NbCoSi (F-43m) by MACE-MPA-0 (machine-learned potential) → longitudinal speed of sound in a polycrystal 6.880 km/s, transverse speed of sound in a polycrystal 3.591 km/s, elastic Debye temperature 482.1 K
Mn$_2$MgCl$_6$ (C2/m), atomically thin sheet, 1 layer by vdW-DF2 (remark: not the ground state) → formation energy -1.6 eV/atom